DFT results

HfTi2Ni3PdAs4 (space group Pm) by HSE06 + SOC => intrinsic S(300 K) along the σ_max axis -10 μV K⁻¹, intrinsic S(600 K) along the σ_max axis 3 μV K⁻¹, intrinsic S(900 K) along the σ_max axis 23 μV K⁻¹, intrinsic thermopower along the second most conductive direction at 300 K -26 μV K⁻¹, intrinsic thermopower along the second most conductive direction at 600 K -49 μV K⁻¹, intrinsic thermopower along the second most conductive direction at 900 K -59 μV K⁻¹
InAsO4 (space group I41/amd), at 600 K by r2SCAN => frequency ω at which the normalized cumulative κL of 100 nm grains reaches 50% 89 cm-1, frequency ω at which the normalized cumulative κL of 100 nm grains reaches 90% 257 cm-1
AgCd2InS4 (space group I-42m) by r2SCAN+rVV10 => linear strain along a (%) per 1% increase in volume 0.32, percentage change in lattice constant c for a volume change of 1% 0.35
MgMnIn4Se8 (space group R3m), at 300 K by r2SCAN+rVV10 => 50% thermal conductivity accumulation frequency 24 cm-1, 90% thermal conductivity accumulation frequency 70 cm-1
Cu2SnS3 (space group Cmc2_1), n-type carriers by r2SCAN + SOC (remark: The undoped crystal's own electrons and holes change the coefficient by 10 μV/K or more up to 10¹⁸ per cm³ at 300 K, up to 10¹⁹ at 600 K and up to 10²⁰ at 900 K, and the second set's often at heavier doping and lower temperature too. Those values hang on the gap, and on giving electrons and holes the same relaxation time. r2SCAN usually makes a gap too narrow. HSE06 gives these bands a gap of 0.70 eV) => thermopower S with 1e+18 carriers/cm³ at 300 K -94 μV K⁻¹, thermopower S with 1e+19 carriers/cm³ at 300 K -64 μV K⁻¹, thermopower S with 1e+20 carriers/cm³ at 300 K -35 μV K⁻¹
Wadsley–Roth Nb9O21(PO4) (space group I-4), n-type carriers by r2SCAN + SOC => thermopower S with 1e+18 carriers/cm³ at 600 K -721 μV K⁻¹, thermopower S with 1e+19 carriers/cm³ at 600 K -523 μV K⁻¹, thermopower S with 1e+20 carriers/cm³ at 600 K -325 μV K⁻¹, thermopower S with 1e+21 carriers/cm³ at 600 K -130 μV K⁻¹
Rb3PtH5 (space group P4/mbm) by r2SCAN => clamped-ion dielectric permittivity ε(∞) 3.01, lattice contribution to the permittivity ε_latt 5.75, index of refraction (n) 1.73, Δn 0.042, electronic zero-frequency reflectivity R(0) 0.072, electronic part of the polarisability (αel) 17.1 Å³ per formula unit
BaLa2ZnO5 (space group I4/mcm), n-type carriers by HSE06 + SOC => thermopower S with 1e+18 carriers/cm³ at 900 K -620 μV K⁻¹, thermopower S with 1e+19 carriers/cm³ at 900 K -422 μV K⁻¹, thermopower S with 1e+20 carriers/cm³ at 900 K -230 μV K⁻¹, thermopower S with 1e+21 carriers/cm³ at 900 K -73 μV K⁻¹